Simulation summary

barium antimonate (BaSb2O6) in P-31m, no. 162 by HSE -> theoretical energy gap 4.83 eV
TaFe2Rh in P4/nmm by r²SCAN -> density 11.91 g cm⁻³, E_hull (compound itself excluded from the hull) 48 meV/atom, E_coh 5.90 eV atom⁻¹, DOS at the Fermi level 0.51 per eV per atom
BiIr2O6 in P-31m, no. 162 by r²SCAN -> shear modulus G 59 GPa, Young modulus 156 GPa
Ag2Cd2Te3 in R-3m, no. 166 by r²SCAN -> atomic volume 31.1 Å3/atom
chromium germanium carbide MAX phase by r²SCAN -> highest magnetic moment on any atom 2.15 μB, net magnetization 0.00 T, absolute value of the spin polarization at E_F 0.00 %, energy advantage of parallel spin alignment over the best alternative arrangement -61 meV per magnetic atom
Mn2VS4 in Cmmm, no. 65 by r²SCAN+rVV10 -> DOS at the Fermi level 0.189 per eV per atom
Pt3Ge2 in Cmcm by r²SCAN -> density 14.99 g cm⁻³, E_hull (compound itself excluded from the hull) 10 meV/atom, E_coh 5.40 eV atom⁻¹, DOS at the Fermi level 0.36 per eV per atom
Hf2TiNbGa2 in P4_2/mmc, no. 131 by r²SCAN -> bulk elastic modulus 136 GPa
YMn2Si2 in I4/mmm, no. 139, double counting: fixed, bands: r2scan, kelvin: 600 by r²SCAN+DMFT at 600 K with a fixed double counting -> minimum of the magnetic-ion character at the VBM and at the CBM (DMFT, 0 if gapless or if the gap is set by a wide band) 0.00 %
LiCa4B3N6 in Im-3m, no. 229 by r²SCAN -> bulk elastic modulus 92 GPa
TiFe2Ni4Zn2Al3 in P-3m1, no. 164 by r²SCAN -> density 6.94 g cm⁻³, E_hull (compound itself excluded from the hull) 76 meV/atom, E_coh 4.24 eV atom⁻¹, DOS at the Fermi level 0.56 per eV per atom
Zr3GeO8(001) in I-42m, no. 121 by r²SCAN -> γ_surf 1.34 J m⁻²
AlVO3 in R3c, no. 161 by r²SCAN+U -> altermagnetic (AM) stabilisation energy ΔE = min(E_non-AM) − min(E_AM) -29.5 meV per magnetic atom
NiPd3Se in P21 by r²SCAN -> formation energy per atom -0.09 eV atom⁻¹
RaAc2O4 in Cmcm, no. 63 by HSE -> net magnetization 0.00 μB per atom
Mn4GeSe2 in I4/mmm, no. 139 by r²SCANh -> atomic volume 22.3 Å3/atom
VBSeS3 in C2/m, no. 12 by r²SCAN+rVV10 -> formation energy per atom -0.70 eV atom⁻¹
Ta2SbO7 in Pna2_1, no. 33 by r²SCAN+rVV10 -> density 8.12 g cm⁻³, E_hull (compound itself excluded from the hull) 12 meV/atom, E_coh 6.59 eV atom⁻¹
TlAgZn2O4 in R-3m, (11-20) surface by r²SCAN -> γ_surf 0.79 J m⁻²
Cu5Sc2AlF24 in P2/m, no. 10 by LDA+U, by the generalised Bloch theorem -> GBT spin-spiral energy gain ΔE vs. the lowest collinear state 2.2 meV per magnetic atom, spin-spiral period from the generalized Bloch theorem 26 angstrom
SrTi2H6 in Cmcm, no. 63 by r²SCAN -> theoretical min. direct gap 0.46 eV
Cs4Cu4MgCoAlF24 in P2/m, no. 10 by r²SCAN+U (remark: the magnetic order is undecided) -> highest magnetic moment on any atom 3.12 μB, net magnetization 0.09 T, energy advantage of parallel spin alignment over the best alternative arrangement -59 meV per magnetic atom
FeSi3P5 in P1, no. 1 by r²SCAN+rVV10 -> atomic volume 15.8 Å3/atom
ordered Mg0.6Cd0.4O in P6_3/mmc, no. 194 by r²SCAN -> theoretical energy gap 1.81 eV
GdAlO2 in P-3, no. 147 by r²SCAN -> atomic volume 12.5 Å3/atom
Nb3V2N6(0001) in P6_3/mcm, no. 193 by r²SCAN -> γ_surf 1.67 J m⁻²
BeAl2GeO6 in Pnma, no. 62, spin-unpolarized by HSE -> theoretical min. direct gap 6.24 eV, density 4.56 g cm⁻³
TiNbMn4 in P63mc by r²SCAN -> bulk elastic modulus 84 GPa
TiW2Co in Fm-3m, no. 225 by GGA-PBEsol (remark: the magnetic order is undecided) -> net magnetization 0.00 μB per atom
ScSb3Te6 in C2/c, no. 15 by r²SCAN+rVV10 -> atomic volume 33.3 Å3/atom
manganese(II) oxide (MnO) in Pca2_1, no. 29 by r²SCAN+U -> bulk elastic modulus 113 GPa; vs experiment: MnO (manganosite, Fm-3m): bulk modulus 149 GPa (single crystal, 298 K, adiabatic)
TiRu3B2 in Amm2, no. 38 by r²SCAN -> density 9.23 g cm⁻³, E_hull (compound itself excluded from the hull) 55 meV/atom, E_coh 6.50 eV atom⁻¹, DOS at the Fermi level 0.49 per eV per atom